First-principles data

Formula	Space group	System	Functional	Remark	Result	observed
O8Sr3Ta2	C2/c, no. 15	-	HSE06	-	calculated min. direct gap 5.67 eV; calculated density 6.28 g/cm^3; E_hull (compound itself excluded from the hull) 48 meV atom⁻¹	-
CoFe6Si	P4/mmm, no. 123	-	r2SCAN	-	bulk elastic modulus 183 GPa	-
marcasite-type NiSe2	Pnnm, no. 58	(120) facet, spin-unpolarized	PBEsol	-	WF 5.07 eV	-
LaSe6Y3	P2_1/m, no. 11	-	r²SCAN+rVV10	-	ΔEf -2.25 eV/atom	-
Cu2La4O	I4/mmm, no. 139	(112) facet	r²SCAN+rVV10	-	WF 3.16 eV	-
Li2O25Ti12	P1, no. 1	-	HSE06	-	mean atomic volume 12.4 A^3/atom	-
ordered MoTe0.5Se1.5	P3m1, no. 156	-	r²SCAN with independent particles and HSE06's gap, where absorption reaches 1 per μm	by direct transitions alone, 0.58 eV above the indirect gap	photon energy at which the absorption coefficient reaches 1 μm⁻¹ 1.73 eV	-
ordered CdTe0.2S0.8	I-4m2, no. 119	-	HSE06+D3	-	calculated min. direct gap 1.49 eV; calculated Eg^SOC 1.27 eV; calculated density 5.20 g/cm^3; E_hull (compound itself excluded from the hull) 21 meV atom⁻¹	CdTe0.2S0.8 (alloy, wurtzite, P63mc): optical gap 2.0 eV (film, direct allowed transition, optical transmission)
1T-SiTe2	-	-	Meep, on r²SCAN+D4	-	extinction ratio of the wire-grid polariser at a wavelength of 193 nm 16.6 dB; wire-grid transmittance T at λ = 193 nm 30 %	-
Pt2ScSi	Cmcm, no. 63	(132) facet	r²SCAN+rVV10	-	surface energy 2.07 J m⁻²	-
ordered Ge0.25Si0.75	P-4m2, no. 115	temperature: 300, mass of: Ge, mass: 28.1	Boltzmann equation in r²SCAN, with Ge's mass set to 28.1	-	relative coherence contribution to the lattice thermal conductivity at 300 K (BTE, r2SCAN, one element's mass changed) 0.00 %; four-phonon scattering fraction for heat-carrying modes at 300 K from the Boltzmann transport equation with r2SCAN and an altered atomic mass for one element 7.0 %; κ-weighted median phonon MFP at 300 K with mass substitution on one element (Boltzmann transport, r2SCAN meta-GGA) 406.8 nm; BTE-calculated LTC along the a axis at 300 K using r2SCAN with one element assigned a different mass 142.81 W m⁻¹ K⁻¹; κl,b (300 K, BTE, r2SCAN, mass substitution on one element) 142.81 W m⁻¹ K⁻¹; lattice thermal conductivity along the c axis at 300 K (BTE, r2SCAN, one element's mass modified) 135.97 W m⁻¹ K⁻¹	-
Ge2O6Sn	C2/c, no. 15	-	HSE06	-	magnetization M 0.00 μ_B/atom	-